Computed values

Formula & Case & Theory & Remark & Result \\
\hline
clean Si(001)-(2×1) surface & reaction GeH3SiH3(g) → GeH2SiH3* + H* (dissociative adsorption) at the two atoms of one dimer (bare Si and bare Si), lateral cell size 2.36 nm² & rev-vdW-DF2//r²SCAN+rVV10 & not checked against measurements & initial-state adsorption energy ΔE_ads (negative if energetically favourable) -0.71 eV; E(product) − E(separated reactants) -2.48 eV \\
amorphous SiO2 with 4.1 OH per nm² & etch step (*O)SiF3 + H2O(g) → *OH + SiF3(OH)(g) (H2O breaking the last Si-O back bond; once the site has reacted with 2 HF), at a site where one Si atom starts bonded to F at 1.56, F at 1.57, F at 1.57, O at 1.60 Å, 1.45 nm² cell & HSE06-D3(BJ)//r²SCAN+rVV10 & not checked against measurements; one patch of a glass that a learned potential made; one site of one small amorphous model; the surface is metastable, as it has a lower form & initial-state adsorption energy E_ads (negative values indicate binding) -0.50 eV; overall reaction energy, separated reactants to separated products 0.36 eV; E_rxn at the best site found, isolated reactants to isolated products 0.17 eV; E(adsorbed products) − E(separated reactants) -0.33 eV \\